With r²SCAN+rVV10, we obtain for BeGeTe4Tl2 in I-42m a calculated least direct gap of 0.62 eV.

With GGA-PBE, we obtain for EuI3K in Cmcm a calculated band gap of 0.9 eV.

Calculations on ilmenite-type MgSnO3 in R-3 with HSE yield a calculated least direct gap of 4.73 eV.

Calculations on NbOsSb in F-43m with GGA-PBE yield a formation energy of -0.3 eV per atom.

Calculations on SbSiZr in P4/nmm with r²SCAN yield a shear modulus of 88 GPa and a Young's modulus of 208 GPa.

With r²SCAN, we obtain for LiLu2NbO6 in Pmn21 a density of 7.11 g/cm³, an energy above competing phases of 25 meV/atom and a cohesive energy of 6.70 eV/atom.

With r²SCAN+rVV10, we obtain for AgFeSe2 in Pna2_1 a density of 5.64 g/cm³ and a cohesive energy of 3.65 eV/atom.

Calculations on Cl4CoCs5F4 in P4/mmm with r²SCAN yield a net magnetic moment of 0.0 μB per atom.